Formula & Case & Functional & Remark & Reaction energy without zero-point or thermal corrections [eV] & Free energy of reaction, ΔGr, at 200 °C and a partial pressure of 1 bar for each gas [eV] & Free energy of reaction, ΔGr, at 300 °C and a partial pressure of 1 bar for each gas [eV] & Free energy of reaction, ΔGr, at 400 °C and a partial pressure of 1 bar for each gas [eV] \\
\hline
reaction Co(acac)2(g) + 8 O2(g) → Co(s) + 10 CO2(g) + 7 H2(g) & acac: acetylacetonate & optB88-vdW//rev-vdW-DF2 & this method missed its lab check, putting depositions too far uphill & -30.40 & -36.09 & -37.03 & -37.99 \\
reaction Ru(EtCp)2(g) + AlH(CH3)2(g) → RuAl(s) + 14/3 CH3CCH(g) + 5/12 C2H4(g) + 7/6 CH4(g) & - & RPBE//rev-vdW-DF2 & this method missed its lab check, putting depositions too far uphill & 5.12 & 1.37 & 0.65 & -0.06 \\
reaction Mo((CH3)3CN)2(N(CH3)2)2(g) + 4 Si2Cl6(g) → MoSi2(s) + 6 SiCl4(g) + 2 CH3C(CH2)CH3(g) + 2 CH3NCH2(g) + 2 H2(g) + N2(g) & - & optB88-vdW//rev-vdW-DF2 & this method missed its lab check, putting depositions too far uphill & 2.79 & -3.23 & -4.30 & -5.36 \\
the reaction 5 MoO2Br2(g) + 18 SiH3N(CH3)2(g) → Mo5Si3(s) + 18 CH3NCH2(g) + 5 SiBr2(g) + 10 SiO(g) + 36 H2(g) & - & optB88-vdW//rev-vdW-DF2 & this method missed its lab check, putting depositions too far uphill & 39.28 & 6.12 & 0.21 & -5.75 \\
reaction Rh(acac)(cod)(g) → Rh(s) + 11/2 C2H2(g) + 2 CO(g) + 4 H2(g) & acac: acetylacetonate, cod: 1,5-cyclooctadiene & r2SCAN+rVV10//rev-vdW-DF2 & this method missed its lab check, putting depositions too far uphill & 17.99 & 8.68 & 7.05 & 5.41 \\
the reaction Ru(hfac)2(CO)2(g) → Ru(s) + 13/2 C(s) + 5/2 CF4(g) + 3 CO2(g) + 2 HF(g) & hfac: hexafluoroacetylacetonate & optB88-vdW//rev-vdW-DF2 & this method missed its lab check, putting depositions too far uphill & -4.16 & -8.80 & -9.70 & -10.58 \\
reaction 5 Ti(CH3)2Cp2(g) + 3/2 Si3H8(g) → Ti5Si3(s) + 10 CpH(g) + 5 C2H4(g) + 3 H2(g) + 3/2 SiH4(g) & - & RPBE//rev-vdW-DF2 & this method missed its lab check, putting depositions too far uphill & 4.16 & -5.33 & -7.15 & -8.93 \\
reaction 9 Cu(P(CH3)3)Cp(g) + 7 Al(CH3)3(g) → Cu9Al4(s) + 3 Al(CH3)2Cp(g) + 6 CpH(g) + 9 P(CH3)3(g) + 15/2 C2H4(g) + 9/2 H2(g) & - & r2SCAN+rVV10//rev-vdW-DF2 & this method missed its lab check, putting depositions too far uphill & 1.92 & -6.36 & -7.84 & -9.28 \\
reaction Ni(iPr-amd)2(g) + SiH2Cl2(g) → NiSi(s) + 2 CH3CH(CH3)NCHCH3(g) + 2 CH3CN(g) + C2H2(g) + 2 H2(g) + 2 HCl(g) & iPr-amd: N,N'-diisopropylacetamidinate & RPBE//rev-vdW-DF2 & this method missed its lab check, putting depositions too far uphill & 3.94 & -2.11 & -3.18 & -4.26 \\
reaction Ti(N(CH3)2)2Cl2(g) + 1/2 [AlCl3]2(g) + 5/2 H2(g) → TiAl(s) + HN(CH3)2(g) + CH3NCH2(g) + 5 HCl(g) & - & optB88-vdW//rev-vdW-DF2 & this method missed its lab check, putting depositions too far uphill & 8.28 & 6.12 & 5.69 & 5.27 \\
deposition of HfSi2(s) from HfBr4(g) and 4 SiH4(g), releasing 2 SiBr2(g) and 8 H2(g) & - & rev-vdW-DF2 & this method missed its lab check, putting depositions too far uphill & 2.95 & -0.09 & -0.66 & -1.25 \\
reaction Co(Me-amd)2(g) + 2 SiH2I2(g) → CoSi2(s) + 2 C2H2(g) + 4 HCN(g) + 7 H2(g) + 2 I2(g) & Me-amd: N,N'-dimethylacetamidinate & RPBE//rev-vdW-DF2 & this method missed its lab check, putting depositions too far uphill & 10.97 & 1.86 & 0.30 & -1.27 \\
the reaction Ti(C6H6)2(g) + 3/2 N2H4(g) → TiN(s) + 2 C6H6(g) + 2 NH3(g) & - & rev-vdW-DF2 & this method missed its lab check, putting depositions too far uphill & -5.70 & -6.71 & -6.90 & -7.09 \\
the reaction Ni(s) + H2O2(g) → NiO(s) + H2O(g) & - & optB88-vdW//rev-vdW-DF2 & not checked against measurements & -2.71 & -2.64 & -2.62 & -2.61 \\
reaction Cu(hfac)2(g) + N2H4(g) → Cu(s) + 2 Hhfac(g) + NHNH(g) & Hhfac: hexafluoroacetylacetone (enol), hfac: hexafluoroacetylacetonate & rev-vdW-DF2 & this method missed its lab check, putting depositions too far uphill & 0.30 & -0.73 & -0.92 & -1.10 \\
reaction W((CH3)3CN)2(N(CH3)2)2(g) → W(s) + 2 CH3C(CH2)CH3(g) + 2 C2H2(g) + 5 H2(g) + 2 N2(g) & - & RPBE//rev-vdW-DF2 & this method missed its lab check, putting depositions too far uphill & 7.04 & -1.22 & -2.63 & -4.05 \\